orthorhombic Sr2SnSe3 in Immm, #71 was studied in GW (G₀W₀@r2SCAN), where its calculated electronic band gap equals 2.21 eV.
Within r²SCAN, cubic Zr3InB in Pm-3m, #221 is found to have a 2p-projected electron count per B site in the occupied bands of 2.6 and an occupied B 2p band center relative to the Fermi level of -2.35 eV.
Within r²SCAN, LaY2Mg3Ir2Pd in Amm2 is found to have an optical absorption per unit volume of a small spherical particle in water between 400 and 700 nm of 16 μm²/μm³ and an optical absorption per unit volume of a small spherical particle in water between 700 and 1350 nm of 5.1 μm²/μm³.
Within r²SCAN, rhombohedral Rb2UTa3O12 in R-3m, #166 is found to have a total spin magnetization with SOC of 0.44 μB per formula unit.